Computed values

1. TiAlN₂ [I4₁/amd], migration of the O interstitial, at rest O takes a site of N and pushes that atom out, at the highest saddle for diffusion within the (001) plane, O next to 1 Al and 2 Ti and 2 N, host N displaced off the lattice sites: r2SCAN vibrational energy ħω of O in the fixed host (lower of two modes across the path) 72 meV, vibrational energy ħω of O in the fixed host (higher of two modes across the path) 93 meV
2. TiB₂ [P6/mmm], migration of the O interstitial, O adjacent to 2 B at the highest saddle for diffusion parallel to the (001) plane: r2SCAN vibrational energy ħω of O in the fixed host (lower of two modes across the path) 95 meV, vibrational energy ħω of O in the fixed host (higher of two modes across the path) 100 meV
3. TiN [Fm3̄m], O interstitial defect (Oᵢ), most favorable position, O surrounded by 4 Ti and 4 N atoms: r2SCAN vibrational energy ħω of O in the fixed host (lowest of three modes) 86 meV, vibrational energy ħω of O in the fixed host (middle of three modes) 86 meV, vibrational energy ħω of O in the fixed host (highest of three modes) 86 meV
4. TaN [P6̄m2], migration of the O interstitial, highest-lying saddle-point configuration for oxygen migration in the [001] direction, with 3 N and 6 Ta beside the migrating atom: r2SCAN vibrational energy ħω of O in the fixed host (lower of two modes across the path) 94 meV, vibrational energy ħω of O in the fixed host (higher of two modes across the path) 94 meV
5. Mo₃Al [Pm3̄n], O at a vacancy trap on the Mo sublattice, O coordination: 1 Al + 3 Mo: r2SCAN vibrational energy ħω of O in the fixed host (lowest of three modes) 39 meV, vibrational energy ħω of O in the fixed host (middle of three modes) 49 meV, vibrational energy ħω of O in the fixed host (highest of three modes) 54 meV
6. WC [P6̄m2], O interstitial defect (Oᵢ), most favorable position, O surrounded by 3 W and 6 C atoms: r2SCAN vibrational energy ħω of O in the fixed host (lowest of three modes) 53 meV, vibrational energy ħω of O in the fixed host (middle of three modes) 115 meV, vibrational energy ħω of O in the fixed host (highest of three modes) 115 meV
7. TiSi₂ [Fddd], O interstitial defect (Oᵢ), alternative low-energy site, O coordinated by 2 Si, 1.26 Å from the nearest ideal Si position: r2SCAN vibrational energy ħω of O in the fixed host (lowest of three modes) 33 meV, vibrational energy ħω of O in the fixed host (middle of three modes) 41 meV, vibrational energy ħω of O in the fixed host (highest of three modes) 95 meV
8. IrAl [Pm3̄m], O at a vacancy trap on the Ir sublattice, O coordination: 4 Al + 1 Ir: r2SCAN (remark: the real crystal is probably full of vacancies, unlike this ideal one) vibrational energy ħω of O in the fixed host (lowest of three modes) 40 meV, vibrational energy ħω of O in the fixed host (middle of three modes) 40 meV, vibrational energy ħω of O in the fixed host (highest of three modes) 62 meV